Calculated properties

C<sub>8</sub>H<sub>6</sub>N<sub>2</sub>O<sub>4</sub> (C222<sub>1</sub>) was studied in r²SCAN+rVV10, where its EFG V<sub>zz</sub> (N) equals -9.45 ×10²¹ V/m², its asymmetry parameter η of the N EFG tensor equals 0.85, its size of the N NMR quadrupolar coupling C<sub>Q</sub> equals 4.67 MHz and its max. NQR freq. (N) equals 4.50 MHz.
Within r²SCAN, Y3RhAu2Zn3 (P-62m) is found to have an EFG V<sub>zz</sub> (Y) of -1.82 ×10²¹ V/m², an asymmetry parameter η of the Y EFG tensor of 0.34, an EFG V<sub>zz</sub> (Rh) of -1.59 ×10²¹ V/m², an asymmetry parameter η of the Rh EFG tensor of 0.00, an EFG V<sub>zz</sub> (Zn) of 2.95 ×10²¹ V/m² and an asymmetry parameter η of the Zn EFG tensor of 0.06.
Within r²SCAN, La3Pd4Ge2 (C2/m) is found to have an ε<sub>2</sub>^inter(3 eV) of 9.9 and an ε<sub>2</sub>^inter(5 eV) of 7.4.
NpSe2BrCl (P-1) was studied in r²SCAN+rVV10, where its hole density-of-states effective mass equals 13 m_0, its 300 K effective density of valence-band states N<sub>V</sub> equals 1.2e+21 cm⁻³ and its separation of the two highest valence bands in the VBM spin channel equals 0.03 eV.
Sr<sub>2</sub>Mg(BO<sub>3</sub>)<sub>2</sub> (C2/m) was studied in r²SCAN, where its compression modulus equals 109 GPa.
Within r²SCAN, MnAu<sub>6</sub>Zn<sub>8</sub> (R-3) is found to have an average volume per atom of 17.3 Å³ per atom.
ErPt<sub>2</sub>Si (Pnma) was studied in r²SCAN, where its per-atom electron population of the occupied Er(5d) states equals 2.1, its occupied Er 5d band centre relative to E<sub>F</sub> equals -3.38 eV, its per-atom electron population of the occupied Pt(5d) states equals 9.0, its occupied Pt 5d band centre relative to E<sub>F</sub> equals -3.98 eV, its per-atom electron population of the occupied Si(3p) states equals 2.9 and its occupied Si 3p band centre relative to E<sub>F</sub> equals -4.53 eV.
Within r²SCAN, alpha-Hf<sub>2</sub>O(PO<sub>4</sub>)<sub>2</sub> is found to have an average Bader charge of Hf of 2.82 e, an average Bader charge of P of 3.91 e and an average Bader charge of O of -1.50 e.
KNbOBr<sub>2</sub>Cl<sub>2</sub> (C2) was studied in r²SCAN+rVV10, where its formation energy per atom equals -1.91 eV atom⁻¹.
Within r²SCAN+rVV10, MnSnTe<sub>2</sub> (R-3m) is found to have a shear modulus of 26.7 GPa, a Young's modulus of 68.0 GPa, a Poisson's ratio ν of 0.28, a crystal density of 6.34 g/cc, a bulk modulus of 50.3 GPa and a Ranganathan–Ostoja-Starzewski anisotropy index of 0.86.
Within r²SCAN+U, RbCuCl<sub>2</sub>F (I4/mcm) is found to have an average volume per atom of 21.7 Å³ per atom.
CaMgSi (P-62m) was studied in r²SCAN, where its hole effective mass in the ab plane equals 0.70 m_0 and its effective hole mass along the crystallographic c axis equals 0.12 m_0.
Within r²SCAN, Ti<sub>4</sub>PtIn (C2/m) is found to have a Ti 3d partial density of states at the Fermi level per eV per Ti atom of 0.73, a Pt 5d partial density of states at the Fermi level per eV per Pt atom of 0.34, an In 5s partial density of states at the Fermi level per eV per In atom of 0.046 and an In 5p partial density of states at the Fermi level per eV per In atom of 0.25.
Within r²SCAN+U, Ra<sub>3</sub>CoO<sub>5</sub> (I4/mcm) is found to have an average volume per atom of 18.6 Å³ per atom.
RaNi<sub>2</sub>(AsO<sub>4</sub>)<sub>2</sub> (R-3) was studied in r²SCAN+U, where its m<sub>n</sub>* parallel to the (001) plane equals 0.39 m_0 and its m<sub>e</sub>* along c equals 0.47 m_0.
tetragonal Bi2CeO4Br (P4/mmm, No. 123) was studied in r²SCAN+U, where its nearest-neighbour Bi–O distance equals 2.26 Å, its nearest-neighbour Ce–O distance equals 2.47 Å and its nearest-neighbour Bi–Br distance equals 3.50 Å.
The 193Ir Mössbauer spectrum of Ir<sub>8</sub>Pd (I4/mmm) was studied in r²SCAN, where its site-averaged isomer shift δ<sub>IS</sub> (rel. to Ir metal) equals 0.05 mm/s.
Na6O(PO4)I (F-43m) was studied in r²SCAN, where its average volume per atom equals 16.3 Å³ per atom.
Hf<sub>6</sub>CoIn<sub>2</sub> (P-62m) was studied in r²SCAN, where its shear modulus equals 62.7 GPa, its Young's modulus equals 160 GPa, its Poisson's ratio ν equals 0.27, its crystal density equals 12.1 g/cc, its bulk modulus equals 118 GPa and its Ranganathan–Ostoja-Starzewski anisotropy index equals 0.22.
Within r²SCAN, Mg<sub>2</sub>Au<sub>5</sub>Ge (Cmmm) is found to have a formation energy per atom of -0.29 eV atom⁻¹.
The 99Ru Mössbauer spectrum of SrCuRuO<sub>6</sub> (C2) was studied in r²SCAN, where its isomer shift at Ru nuclei with respect to a metallic Ru absorber equals 0.53 mm/s, its nuclear quadrupole coupling constant of ruthenium equals -0.25 mm/s, its EFG V<sub>zz</sub> (Ru) equals -3.28 ×10²¹ V/m² and its asymmetry parameter η of the Ru EFG tensor equals 0.58.
Within r²SCAN, Li<sub>3</sub>Mn<sub>2</sub>TaS<sub>6</sub> (C2/m) is found to have an electron mass 2° off the a-axis of 0.69 m_0, an electron m* (∥ b) of 0.89 m_0 and an electron effective mass in a direction tilted 2 degrees from the perpendicular to the ab plane of 2.2 m_0.
LaNiCu<sub>2</sub> (Cmcm) was studied in r²SCAN, where its per-atom electron population of the occupied Cu(3d) states equals 9.7 and its occupied Cu 3d band centre relative to E<sub>F</sub> equals -3.06 eV.
Within r²SCAN, La<sub>2</sub>Pt<sub>6</sub>P<sub>3</sub> (I4<sub>1</sub>/amd) is found to have an average atomic basin volume of lanthanum from Bader analysis of 19.1 Å^3, an average atomic basin volume of platinum from Bader analysis of 19.9 Å^3 and an average atomic basin volume of phosphorus from Bader analysis of 14.2 Å^3.
Within r²SCAN, Ga<sub>2</sub>TaSbO<sub>8</sub> (Cmmm) is found to have an elastic stiffness C11 of 569 GPa, an elastic stiffness C12 of 33.1 GPa, an elastic stiffness C13 of 116 GPa, an elastic stiffness C22 of 314 GPa, an elastic stiffness C23 of 185 GPa and an elastic stiffness C33 of 485 GPa.
Mg<sub>2</sub>Ag<sub>2</sub>Ga (C2/m) was studied in r²SCAN, where its EFG V<sub>zz</sub> (Ga) equals 6.30 ×10²¹ V/m², its asymmetry parameter η of the Ga EFG tensor equals 0.53, its size of the Ga NMR quadrupolar coupling C<sub>Q</sub> equals 26.0 MHz and its max. NQR freq. (Ga) equals 13.6 MHz.
monoclinic Ir4BiS8 (C2/m, No. 12) was studied in r²SCAN, where its DOS at E<sub>F</sub> equals 0.035 per eV per atom.
ScRhAu<sub>2</sub> (I-4m2) was studied in r²SCAN, where its nearest-neighbour Rh–Au distance equals 2.87 Å, its nearest-neighbour Sc–Au distance equals 2.87 Å and its nearest-neighbour Sc–Rh distance equals 2.87 Å.
GaAmTeO<sub>6</sub> (P-31c) was studied in HSE06, where its calculated smallest direct gap equals 3.27 eV.
Within r²SCAN, CaMg<sub>6</sub>In<sub>2</sub> (P4/mmm) is found to have a reflectance at 450 nm of 78 %, a reflectance at 550 nm of 76 %, a reflectance at 633 nm of 79 % and a reflectance at 650 nm of 78 %.
Y7Pd2Pt2 (Imm2) was studied in r²SCAN, where its average atomic basin volume of yttrium from Bader analysis equals 18.9 Å^3, its average atomic basin volume of palladium from Bader analysis equals 35.7 Å^3 and its average atomic basin volume of platinum from Bader analysis equals 38.9 Å^3.
Within r²SCAN, NaNO (P2<sub>1</sub>/c) is found to have an electron m* (∥ b) of 4.4 m_0, an electron mass 13° off the [10−1] direction of 6.1 m_0 and an electron mass 3° off the [101] direction of 12 m_0.